Simulation summary

compound	system	functional	remark	result
H-decorated C_O defect in the near-interface region of a-Al2O3 on bixbyite In2O3(001)	6.2 Å deep in bixbyite-phase In2O3, relative to interface 1	HSE06 hybrid DFT	one site in one model	net spin moment (charge state -1) 0.00 μB
N_O-H complex near the a-Al2O3/a-InGaZnO4 interface	2.7 Å deep in a-Al2O3, measured from interface 1	HSE06 hybrid DFT	one site in one model	net spin moment (charge state 0) 0.00 μB
V_Si near the nitrided SiO2/4H-SiC interface on the polar faces	1.3 Å into the 4H-SiC from interface 2, the C face, (000-1), of 4H-SiC against nitrided SiO2, at a site bonded to 2 C + 2 N	HSE06 hybrid DFT	one site in one model	net spin moment (charge state -2) 0.00 μB; shortest distance across the vacancy, N-C (charge state -2) 1.50 Å
O vacancy with added N near the amorphous HfO2/amorphous SiO2 interface	0.3 Å deep in a-HfO2, measured from interface 1	HSE06 hybrid DFT	one site in one model	net spin moment (charge state 0) 1 μB; length of the N atom's shortest bond, to Si (charge state 0) 1.721 Å; intrinsic atomic orbital (IAO) charge of the N atom (charge state 0) -0.77 e; largest Hirshfeld spin of one atom, on N (charge state 0) 0.75 μB
O monovacancy near the interface of Al2O3-capped, As-terminated GaAs(001)	depth 4.7 Å into a-Al2O3 above interface 1, the upper GaAs(001) face with As termination, bonded to 2 Al	HSE06 hybrid DFT	one site in one model	net spin moment (charge state +2) 0.00 μB; shortest distance across the vacancy, Al-Al (charge state +2) 4.47 Å
one He atom on free-standing graphene with a trivacancy	TS geometry for crossing the membrane	r2SCAN+rVV10	the spin state depends on the k-mesh	net spin moment 0.00 μB; size of the largest atomic moment that opposes the main one (in its PAW sphere) 0.13 μB; size of the largest atomic moment (in its PAW sphere) 0.62 μB
Ga dangling bond with three N back-bonds plus an added F atom near the interface between Si3N4 and the polar faces of GaN	0.6 Å inside GaN from interface 1, Si3N4/GaN on the (0001) Ga face	HSE06 hybrid DFT	one site in one model; the passivant also bonds to other atoms	net spin moment (charge state 0) 0.00 μB; length of the F atom's shortest bond, to Si (charge state 0) 1.829 Å; intrinsic atomic orbital (IAO) charge of the F atom (charge state 0) -0.48 e
near-interface H interstitial in Al2O3/Si(001)	0.8 Å into the Si from interface 1, the upper (001) face of Si against Al2O3, bonded to 1 O at charge +1, bonded to 1 Si at charge -1	HSE06 hybrid DFT	one site in one model; its depth differs with its charge	net spin moment (charge state +1) 0.00 μB; length of the H atom's shortest bond, to O (charge state +1) 0.975 Å; intrinsic atomic orbital (IAO) charge of the H atom (charge state +1) 0.39 e
regular Sn-Al bond with added 2 F near the interface of amorphous Al2O3 on SnO(001)	0.7 Å deep in SnO, measured from interface 1	HSE06+D3(BJ)	one site in one model	net spin moment (charge state 0) 0.00 μB
a-SiOₓ, x = 1.75, with a single Mg interstitial	0 charge state, average over supercells	r2SCAN meta-GGA	the glass is a bond-switching model	net spin moment (at the start of migration) 0.0 μB; distance from Mg to its nearest atom (at the start of migration) 1.83 Å; strain energy of the glass (at the start of migration) 8.14 eV
an As vacancy near the interface of pseudomorphic In0.5Ga0.5P on GaAs(001)	7.7 Å into the GaAs from interface 1, at a site bonded to 4 Ga	HSE06 hybrid DFT	one site in one model; the defect moves or rebonds away from this site	net spin moment (charge state -3) 0.00 μB; shortest distance across the vacancy, Ga-Ga (charge state -3) 2.41 Å
interstitial H near the interfaces of Hf0.5Zr0.5O2 on an interfacial SiO2 layer on Si(001)	interface 2 (first one between SiO2 and Hf0.5Zr0.5O2), 0.7 Å into a-SiO2, bonded to 1 O (charge +1) or 1 Si (charge -1)	HSE06 hybrid DFT	one site in one model	net spin moment (charge state +1) 0.00 μB; length of the H atom's shortest bond, to O (charge state +1) 0.961 Å; intrinsic atomic orbital (IAO) charge of the H atom (charge state +1) 0.44 e
O vacancy with added Se near the amorphous SiO2/amorphous InGaZnO4 interface	0.8 Å deep in a-InGaZnO4, measured from interface 1	HSE06 hybrid DFT	one site in one model	net spin moment (charge state 0) 0.00 μB; length of the Se atom's shortest bond, to Si (charge state 0) 2.256 Å; intrinsic atomic orbital (IAO) charge of the Se atom (charge state 0) -0.33 e
interstitial O near the interfaces of HfO2 on an interfacial SiO2 layer on Si(110)	4.1 Å into the amorphous HfO2 from interface 3, the second interface of SiO2 with HfO2, bonded to 2 Hf + 1 O at charge 0, bonded to 3 Hf at charge -2	HSE06 hybrid DFT	one site in one model; the defect moves or rebonds away from this site; its depth differs with its charge	net spin moment (charge state -2) 0.00 μB; length of the O atom's shortest bond, to Hf (charge state -2) 2.053 Å; intrinsic atomic orbital (IAO) charge of the O atom (charge state -2) -0.78 e
interstitial carbon near the 4H-SiC(0001)/Al2O3 interface	1.0 Å into the amorphous Al2O3 from interface 1, the Si face, (0001), of 4H-SiC against Al2O3, bonded to 1 O + 1 Si at charge +2, bonded to 1 Al + 1 H + 1 O + 1 Si at charge -2	HSE06 hybrid DFT	one site in one model; the defect moves or rebonds away from this site	net spin moment (charge state -1) 1 μB; length of the C atom's shortest bond, to H (charge state -1) 1.103 Å; intrinsic atomic orbital (IAO) charge of the C atom (charge state -1) -0.56 e; largest Hirshfeld spin of one atom, on Si (charge state -1) 0.54 μB
interstitial O near SiO2-covered polar faces of GaN	3.0 Å into the GaN from interface 1, the Ga face, (0001), of GaN against SiO2, bonded to 4 Ga at charge +2, bonded to 3 Ga + 1 N at charge 0	HSE06 hybrid DFT	one site in one model; the defect moves or rebonds away from this site	net spin moment (charge state +1) 1 μB; length of the O atom's shortest bond, to Ga (charge state +1) 2.017 Å; intrinsic atomic orbital (IAO) charge of the O atom (charge state +1) -0.70 e; largest Hirshfeld spin of one atom, on N (charge state +1) 0.57 μB
interstitial-type Cl defect near the boundary of a SiO2 layer on Si3N4	within amorphous SiO2, 2.5 Å off interface 2, attached to 1 N in charge state q = +1, to 1 Si in charge state q = -1	HSE06 hybrid DFT	one site in one model; its depth differs with its charge	net spin moment (charge state +1) 0.00 μB; length of the Cl atom's shortest bond, to N (charge state +1) 1.773 Å; intrinsic atomic orbital (IAO) charge of the Cl atom (charge state +1) 0.21 e
lone H2 molecule on free-standing monolayer 1H-MoS2 with one Mo and its full shell of six S neighbours removed	physically adsorbed	HSE06-D3(BJ) on r2SCAN+rVV10 geometries	the molecule can also react with the sheet	net spin moment 6 μB; size of the largest atomic moment that opposes the main one (in its PAW sphere) 0.20 μB; size of the largest atomic moment (in its PAW sphere) 1.12 μB; calculated gap between the filled and empty levels at Γ (in a periodic sheet of 74 atoms) 0.69 eV
single NO molecule on suspended graphene with a one-ring hexavacancy whose 6 edge carbons are substituted by nitrogen	physically adsorbed	rev-vdW-DF2 on r2SCAN+rVV10 geometries	the spin state depends on the k-mesh	net spin moment 0.49 μB
Mo vacancy near the interface of amorphous SiO2 on monolayer MoS2	3.1 Å inside the 1L-MoS2 from interface 2, site with 6 bonds to S	HSE06+D3(BJ)	one site in one model; the carrier is trapped on other atoms nearby	net spin moment (charge state -1) 1 μB; shortest distance across the vacancy, S-S (charge state -1) 2.03 Å; largest Hirshfeld spin of one atom, on Mo (charge state -1) 0.57 μB
near-interface O interstitial at HfO2 on GaN(0001)	3.3 Å into the GaN from interface 1, the Ga face, (0001), of GaN against HfO2, bonded to 4 Ga at charge +2, bonded to 2 Ga + 1 N at charge 0	HSE06 hybrid DFT	one site in one model; the defect moves or rebonds away from this site	net spin moment (charge state +2) 2 μB; length of the O atom's shortest bond, to Ga (charge state +2) 1.964 Å; intrinsic atomic orbital (IAO) charge of the O atom (charge state +2) -0.70 e; largest Hirshfeld spin of one atom, on N (charge state +2) 0.77 μB
Ge dangling bond (backed by two Si and one Ge) with P in place of the Ge near the interface of SiO2 on relaxed Si0.25Ge0.75(001)	1.4 Å deep in Si0.25Ge0.75, measured from interface 1	HSE06 hybrid DFT	one site in one model	net spin moment (charge state 0) 0.00 μB; length of the P atom's shortest bond, to Si (charge state 0) 2.271 Å; intrinsic atomic orbital (IAO) charge of the P atom (charge state 0) -0.23 e
SiO2 on Si0.75Ge0.25(110) pseudomorphic to Si	Si dangling bond (backed by three Si, a centre of the Pb family) with Sb in place of the Si near the interface, 0.8 Å deep in Si0.75Ge0.25, measured from interface 2	HSE06 hybrid DFT	one site in one model	net spin moment (charge state 0) 0.00 μB; length of the Sb atom's shortest bond, to Si (charge state 0) 2.556 Å; intrinsic atomic orbital (IAO) charge of the Sb atom (charge state 0) 0.07 e
Se on Si's site near the interface of pseudomorphic Si0.75Ge0.25 on Si(001)	distance from interface 1 into Si0.75Ge0.25 = 2.1 Å, 4 bonds to Si	HSE06 hybrid DFT	one site in one model	net spin moment (charge state +1) 1 μB; length of the Se atom's shortest bond, to Si (charge state +1) 2.506 Å; intrinsic atomic orbital (IAO) charge of the Se atom (charge state +1) 0.00 e; largest Hirshfeld spin of one atom, on Si (charge state +1) 0.11 μB
interstitial-type H defect near the boundary of non-crystalline HfO2 on non-crystalline In2O3	within amorphous In2O3, 2.3 Å off interface 1, attached to 1 O in charge state q = +1, to 2 In in charge state q = -1	HSE06 hybrid DFT	one site in one model; its depth differs with its charge	net spin moment (charge state -1) 0.00 μB; length of the H atom's shortest bond, to In (charge state -1) 1.936 Å; intrinsic atomic orbital (IAO) charge of the H atom (charge state -1) -0.21 e
B on Si's site with added H near the interface of HfO2 on Si(001)	3.1 Å into the Si from interface 1, the upper (001) face of Si against HfO2	HSE06 hybrid DFT	one site in one model; the passivant doesn't stay bonded at the defect; its depth differs with its charge	net spin moment (charge state 0) 0.00 μB
As dangling bond (backed by two Ga and one In) with Se in place of the As near the interface of Al2O3 on In0.5Ga0.5As(110)	In0.5Ga0.5As side, 0.6 Å from interface 1, i.e. the upper (110) face of In0.5Ga0.5As meeting Al2O3	HSE06 hybrid DFT	one site in one model	net spin moment (charge state 0) 0.00 μB; length of the Se atom's shortest bond, to Ga (charge state 0) 2.433 Å; intrinsic atomic orbital (IAO) charge of the Se atom (charge state 0) -0.24 e
Al-site In near the a-Al2O3/a-InGa3Zn2O8 interface	at a depth of 4.8 Å in amorphous Al2O3 from interface 2, 5-fold coordinated by O	HSE06 hybrid DFT	one site in one model	net spin moment (charge state 0) 0.00 μB; length of the In atom's shortest bond, to O (charge state 0) 2.018 Å; intrinsic atomic orbital (IAO) charge of the In atom (charge state 0) 1.35 e
near-interface O vacancy at the nitrided SiO2/Si(001) interface	Si side of interface 1, 0.9 Å in, site bound to 2 Si	HSE06 hybrid DFT	one site in one model	net spin moment (charge state 0) 0.00 μB; shortest distance across the vacancy, Si-Si (charge state 0) 2.54 Å
an O vacancy with added NH near the interface of SiO2 on Si0.5Ge0.5(001) strained to Si	0.3 Å into the Si0.5Ge0.5 from interface 1	HSE06 hybrid DFT	one site in one model; the passivant doesn't stay bonded at the defect; its rebonding leaves an atom further out short of a bond	net spin moment (charge state -2) 0.00 μB
an O vacancy near the interface of orthorhombic Hf0.5Zr0.5O2(100) on amorphous Al2O3	2.1 Å into the orthorhombic Hf0.5Zr0.5O2 from interface 2, at a site bonded to 1 Hf + 2 Zr	HSE06 hybrid DFT	one site in one model	net spin moment (charge state 0) 0.00 μB; shortest distance across the vacancy, Zr-Zr (charge state 0) 3.40 Å
As vacancy near the pseudomorphic In0.5Al0.5As/In0.5Ga0.5As(001) interface	5.1 Å from interface 1 on the In0.5Al0.5As side, at a site with 2 Al and 2 In nearest neighbours	HSE06 hybrid DFT	one site in one model	net spin moment (charge state +1) 0.00 μB; shortest distance across the vacancy, In-In (charge state +1) 3.08 Å